DFT results

Crystal & Functional & Remark & Result \\
\hline
tetragonal HfO2(100)/rhombohedral MnTiO3(01-12) stack & r2SCAN+rVV10 with HSE06 band edges & - & valence offset (film less substrate) -1.67 eV; conduction offset (film less substrate) 1.27 eV \\
amorphous Si0.8Ta0.2O2.1 on 4H-SiC & r2SCAN with hybrid band edges & a learned potential made the glass; this method failed a lab check: barrier for electrons & electron barrier 1.922 eV \\
Mo(110) deposited on CaF2(111) (fluorite type) & r2SCAN+rVV10 & this method failed a lab check: a work of adhesion's change between two substrates & work of separation 0.57 J/m²; work of adhesion (at most twice the metal's surface energy) 0.57 J/m²; contact angle 146 degrees \\
amorphous Si0.9Ga0.1O1.42N0.35 on 4H-SiC & r2SCAN with hybrid band edges & a learned potential made the glass & hole barrier 1.653 eV \\
F-43m CdTe(100) on I-42d ZnSnSb2(100), fit 3 & HSE & not checked against measurements & valence offset (film less substrate) -1.16 eV; conduction offset (film less substrate) -0.22 eV \\
monolayer PtS2 on Co(0001) & r2SCAN+rVV10 with HSE06 band edges & this method failed a lab check: a barrier's change between two contacts, against spectra & electron barrier 1.201 eV; hole barrier 1.449 eV \\
junction between In0.125Al0.875As0.9375Sb0.0625 and In0.6875Al0.3125As0.125P0.875 on GaAs(001) & HSE06 + SOC & - & electron barrier from the first layer into the second 0.070 eV; hole barrier from the first layer into the second 0.192 eV; calculated first layer's gap 1.703 eV; calculated second layer's gap 1.965 eV \\
hexagonal SrAg5(0001)/hexagonal MoN(11-20) junction & r2SCAN+rVV10 & - & work of separation 2.52 J/m²; shortest distance across 2.52 Å; contact potential -0.39 eV \\